DFT results

According to rev-vdW-DF2, CH3OH on CO-precovered Ru(10-15) (8.9 CO/nm²) (simulation cell of 1.35 nm² in the surface plane) (remark: the search may have missed a lower arrangement of the layer) has a shortest O–Ru bond length between adsorbate and surface of 2.28 Å, a longest intra-adsorbate C-H bond length of 1.10 Å, a length of the C–O bond in the adsorbed state of 1.47 Å and a length of the O–H bond in the adsorbed state of 0.99 Å.
At the optB88-vdW on rev-vdW-DF2 geometries level, an ordered monolayer of the carboxylic acid C12H24O2 (R-COOH → RCOO* + ½ H2, R = undecyl) on adsorbate-free Rh(111) surface (4.6 molecules/nm², 2 per cell) (remark: not checked against measurements; noisy by about 0.05 eV) shows a bare-surface work function Φ_0 of 5.47 eV.
At the B3LYP-D4/C-PCM with no outer waters level, Cu(C2H4NO2)3⁻ (aq) (distorted square pyramidal, doublet, ligand bound by 3 amine N and 2 carboxyl O; ligand, in any protonation state: glycinate) shows a minimum Cu–N_amine distance of 2.020 Å, a longest bond from Cu to a ligand amine N of 2.056 Å, a shortest Cu–O(carboxyl) bond length of 2.035 Å and a d_max(Cu–O_carboxyl) of 2.249 Å.
According to r²SCAN, the Ge(La)–Vac(O) pair in hexagonal lanthana (+3 charge state, at the O site coordinated by 6 La (2.73 Å) and the one coordinated by 4 La (2.37–2.45 Å)) (remark: such values missed their lab check) has an initial-state chemical shift of the oxygen 1s binding energy for one atom 1.5 Å from the centre of the defect, referenced to the perfect lattice of 0.28 eV, an initial-state chemical shift of the oxygen 1s binding energy for one atom 2.3 Å from the centre of the defect, referenced to the perfect lattice of 1.25 eV, an initial-state chemical shift of the oxygen 1s binding energy for one atom 3.1 Å from the centre of the defect, referenced to the perfect lattice of 1.26 eV, an initial-state chemical shift of the oxygen 1s binding energy for one atom 3.8 Å from the centre of the defect, referenced to the perfect lattice of 0.31 eV, an initial-state chemical shift of the oxygen 1s binding energy for one atom 4.3 Å from the centre of the defect, referenced to the perfect lattice of 0.47 eV and an initial-state chemical shift of the oxygen 1s binding energy for one atom 4.6 Å from the centre of the defect, referenced to the perfect lattice of 1.20 eV.
According to r2SCAN on r2SCAN+rVV10 geometries, a surface Hf atom (bonded to 6 O, and to F of the adsorbate; 1.1 Å below the adsorbate-free surface's top heavy atom) beside intact adsorbed SiF4 on bare monoclinic HfO2(001) (coverage 0.95 per nm²) (remark: the surface is metastable, as it has a lower form; at best metastable, as a reacted form is lower; a bond of the surface opens) has a Q_Bader of Hf (ground state) of 2.64 e and a Bader charge on Hf in the core-hole state, including the charge of the hole of 2.79 e.
According to TASK, V_O near the HfO2/Ge(001) interface (0.4 Å inside the amorphous HfO2 layer from interface 1, the top (001) Ge face) (remark: one site in one model; one charge is only metastable; the same calculation in HSE06 missed its lab check) has an E(0/-2) − E_V, with E_V of Ge of 0.80 eV.
At the r2SCAN ΔSCF on r2SCAN+rVV10 geometries level, a surface Zn atom (bonded to 3 O, and to N of the adsorbate; 1.2 Å below the adsorbate-free surface's top heavy atom) beside the adsorbed product of the step O-Ga(NMe2)2* + H2O → O-Ga(NMe2)(OH)* + HNMe2 (earlier: Ga(NMe2)3 monomer binds at O-H and loses NMe2 as HNMe2) on hydroxylated wurtzite ZnO(0001), with 5.6 bridging OH per nm² (coverage 0.92 per nm²) (remark: its lab check passed, but had no case like this; the slab has an unscreened polarization field; the product may have lower forms) shows a final-state (screening) contribution to the Zn 2p3/2 binding energy shift from the substrate line of 0.01 eV.
According to r2SCAN with HSE06 band edges, the point defect Zn(i) in C-type dysprosia (at the chemical-potential limit giving the lowest formation energy, Δμ(Zn) = 0 eV (elemental reference)) (remark: a lower state may be missing; the guest's 4f shell is frozen; not checked against measurements) has a defect formation energy ΔH_D,q (q = +1, E_F = E_V) of 0.53 eV and a formation energy with the Fermi level at midgap of 1.53 eV.
According to HSE06, a Si dangling bond (backed by two O and one Si) with added S near the interface of SiO2 on Si(110) (a-SiO2 side of interface 1, d = 1.4 Å) (remark: one site in one model; a metastable level; a lower structure may be missing; the passivant also bonds to other atoms; this method missed its lab check) has an E(+1/0) − E_V, with E_V of Si of 0.39 eV.
At the PBE0-D3(BJ)/SMD//B3LYP-D4 level, Si–O bond cleavage in SiH2(GeH3)-OH (a cluster model of SiGe) by HF in aqueous solution (1 M etchant, 3 more waters treated explicitly, associative channel) (remark: this method missed its lab check; the change with temperature is unreliable) shows a base-10 logarithm of the per-bond Eyring rate in s⁻¹ at 80 °C and an etchant concentration of 1 mol L⁻¹ of 3.2.
At the PBEsol on HSE06 geometries level, the point defect Co(Ti) in rutile (titanium dioxide) (charge +1, spin 1, about C1 symmetry, nucleus: Ti with 6 O at 1.82 to 2.17 Å, 2.17 Å from the atom with the most spin) (remark: this charge is never the stable one) shows a local spin population from Voronoi analysis of -0.010 electrons.
At the LAK on r2SCAN geometries level, a Ga atom (neighbours O at 1.85, 1.86, 1.87 and 2.06 Å; H at 1.89 Å; nearest metal Ga at 2.81 Å; 1.45 Å from the defect) at an O vacancy holding one H (charge 0; as H on metal; the missing O was bonded to 1 In and 3 Ga; nearest metals Ga at 1.4 Å, Ga at 2.2 Å, In at 2.3 Å, Ga at 2.7 Å and Ga at 3.3 Å) in amorphous oxide of In and Ga in the atomic ratio 1:2 (remark: a learned potential made the glass; it may ionize in a larger cell; this form is never the stable one in HSE06) shows a spin-up minus spin-down s-electron count in the atomic PAW sphere of 0.011 electrons, a p-projected spin density integrated over the atomic PAW sphere of 0.016 electrons and a d-orbital spin population in the atom's PAW sphere of 0.012 electrons.
According to r2SCAN+rVV10, a C atom (in C2H6Al; bonded to 3 H and Al) of the adsorbed product of the step AlMe3 → AlMe2* + Me* on bare Pd(111) slab (surface coverage 0.95 nm⁻²) (remark: the product may have lower forms) has an interatomic distance between bonded C and H atoms of 1.09 Å, an interatomic distance between bonded C and Al atoms of 1.95 Å and a perpendicular height above the outermost heavy atom of the adsorbate-free substrate of 3.7 Å.
At the RPBE on r2SCAN geometries level, P substituting for Ru in amorphous Ru50Zr50 (site-averaged) (remark: not checked against measurements; a learned potential made the glass) shows an energy of substitution with P and Ru chemical potentials taken from the bulk elements of -1.30 eV.
According to r2SCAN+rVV10, a Si adatom on Mo(211) (remark: the slab's magnetism may be an artefact) has a nearest-neighbor Mo distance at the lowest-energy site of 2.48 Å, a vertical distance above the outermost atom of the clean surface, at the minimum-energy site of 1.06 Å, a Bader charge at the lowest-energy site of -0.54 e and a magnitude of the adatom's Hirshfeld magnetic moment (spin only) at the lowest-energy site of 0.00 μB.
According to r2SCAN+rVV10//rev-vdW-DF2, the reaction Ni(CH2CHCH2)(Cp)* → Ni(CH2CHCH)(Cp)* + H* on Ni-terminated δ-Ni2Si(100) (axes b < a < c) precovered with 7.6 H per nm² (simulation cell of 1.05 nm² in the surface plane) (remark: the same calculation in rev-vdW-DF2 missed its lab check on clean surfaces' barriers; the barrier may be too high, as the path starts above the reactants' lowest state; the layer rearranges into a higher form than its reference, and a lower one may exist) has a saddle-point energy with respect to the gaseous reactant of -1.25 eV.